formula	symmetry	theory	lightness (L*)	CIE a*	b*	CIELAB chroma
monoclinic La2Pd6As	C2/m	r2SCAN meta-GGA	74	1	3	3
tetragonal MnRhGa2	P4/mmm	r2SCAN meta-GGA	73	5	1	5
Mg2Ga4Al	I4/mmm	r2SCAN meta-GGA	87	-1	0.00	1
monoclinic SrPdAg3	P21/m	r2SCAN meta-GGA	80	5	9	10
tetragonal Pd4Ag3Sn	I4/mmm	r2SCAN meta-GGA	80	1	4	4
tetragonal SrPdPtSn2	P4/nmm	r2SCAN meta-GGA	84	-3	14	14
hexagonal YZnIn	P-6m2	r2SCAN meta-GGA	72	1	-3	3
tetragonal Pd2AgZn2	P4/mbm	r2SCAN meta-GGA	78	8	-1	9
orthorhombic La4CuGe8	Pmm2	r2SCAN meta-GGA	76	1	3	3
tetragonal LaMg2GaGe	I4mm	r2SCAN meta-GGA	77	2	0.00	2
Ti5MnAl2	I4/mmm	r2SCAN meta-GGA	79	1	0.00	1
hexagonal NdMgPt	P-62m	r2SCAN meta-GGA	82	-6	10	12